First-principles data

At the r2SCAN, against HSE06's band edges level, the Cl_{i} defect in cubic In2O3 shows a donor level below the CBM of 0.88 eV, a min(ET − EV, EC − ET) for the deepest defect level of 0.88 eV and an acceptor level position above Ev of 1.81 eV. At the r²SCAN level, the sodium samarium telluride NaSmTe2 (R-3m) (elements: metals) shows a minimum anti-site pair energy of 0.88 eV. At the r²SCAN level, intermetallic Hf2Ni6Pt(110) (C2/m) (treated as non-magnetic) shows a specific surface energy of 2.33 J/m2. According to r²SCAN, intermetallic ThAl3(10-10) (P6_3/mmc) has a vacuum work function of 3.09 eV. At the r²SCAN level, the barium mercury sulfide Ba2HgS3 (Pnma) shows an E_f of -1.73 eV/atom. At the r²SCAN level, the strontium palladium hafnium oxide Sr8Pd23HfO32 (I-4m2) shows a density of 7.90 g/cc, a decomposition energy ΔEd (compound minus competing phases) of 55 meV atom⁻¹, an E_coh of 4.61 eV/atom and a DOS at EF of 0.09 per eV per atom. According to r2SCAN+rVV10, Ge2Te3 (C2/c) has a density of 5.31 g/cc, a decomposition energy ΔEd (compound minus competing phases) of 18 meV atom⁻¹ and an E_coh of 3.15 eV/atom. At the HSE06 level, the strontium aluminum tantalum oxide Sr4AlTaO8 (Cmmm) shows a theoretical band gap Eg of 4.97 eV. According to r²SCAN, intermetallic SrPtIn2 (Cmcm) has an E_f of -0.80 eV/atom. According to r²SCAN, the (010) surface of monazite-type LaAsO4 (P21/c) has a ΔE_ads of undissociated H2 at the r²SCAN level of -0.10 eV. According to RPBE, the (0001) surface of La4Ir2I (R-3m) has a DFT-RPBE adsorption energy E_ads of N of -0.58 eV. At the r²SCAN level, intermetallic Mg4Ag3Sn (Im-3m) shows a volume per atom of 19.2 Å3/atom. According to r²SCAN, the (114) surface of Ac2InTe (P4/mmm) has a specific surface energy of 0.69 J/m2. According to r²SCAN, intermetallic MgZnGa (C2/m) has a K0 of 65 GPa. At the r²SCAN level, Er5P4S (I4/m) (remark: 4f moments left out) shows a magnetic moment per atom of 0.00 μ_B/atom. At the r2SCAN+rVV10 level, BaLa5Se8 (I-4) shows a K0 of 65 GPa. According to RPBE, intermetallic Ca2Rh3Zn(01-12) (R-3m) has a RPBE molecular adsorption energy of N2 of -0.91 eV. At the r²SCAN level, intermetallic Ti2NbTl(110) (Cmcm) (remark: on (110), with the saddle 0.65 eV below the gas) shows a r2SCAN H2O(g) dissociative chemisorption barrier of 0.00 eV. According to r2SCAN+U+rVV10, fairfieldite (Ca2Mn(PO4)2·2H2O) has a G of 43 GPa and a tensile modulus of 112 GPa. According to r²SCAN, intermetallic Ca2CuIn3(20-1) (Cm) has an energy of hydrogen adsorption with the regularized-restored SCAN (r²SCAN) functional of -0.21 eV, a CO adsorption energy (r2SCAN) of -0.85 eV and a difference in adsorption energy (H minus CO) at the r2SCAN level of 0.64 eV. At the r²SCAN level, the barium thorium sulfide Ba2ThS4 (Pbam) shows a G of 23 GPa and a tensile modulus of 59 GPa. At the r²SCAN level, NdRh2Si2 (I4/mmm) shows an E_f of -1.16 eV/atom. According to r²SCAN, a dilute Cu solute in Ir3Si2 (P-3m1) has a solution enthalpy ΔH_sol of copper of 0.75 eV, a solution enthalpy ΔH_sol of Cu at the solid solubility limit of 0.75 eV, a change in supercell volume due to one Cu atom of -0.5 Å³ and a heat of solution at saturation minus that from the element of 0.00 eV. At the HSE06 level, BiScO4 (P2/c) shows a theoretical minimum direct band gap of 2.65 eV.